1. bromellite (beryllia), point defect C$_{Be}$, charge -2, C relaxed off the site, like an interstitial beside a vacancy, no free-carrier scattering, averaged over directions: r2SCAN + T-matrix and Boltzmann transport (remark: this method missed its lab check on dopants that give free carriers; the defect's scattering is probably a little low) defect concentration n$_{d}$ that lowers κ$_{L}$ by 10% at 300 K 4.1e+18 cm^-3, defect concentration n$_{d}$ that lowers κ$_{L}$ by 50% at 300 K 4.5e+19 cm^-3
2. HfZrO4 [Pc], Sr on Hf's site next to Y on Zr's site, polar orthorhombic phase, Hf and Zr in alternate (001) planes, charge -1, atom: O with 1 O at 1.49 Å, 1 Hf at 2.08 Å, 1 Y at 2.24 Å and 1 Sr at 2.64 Å, 2.2 Å from the defect: r2SCAN ΔSCF (remark: such values missed their lab check) initial-state term of ΔE$_{B}$(O 1s) (defective minus perfect crystal, same site) 2.68 eV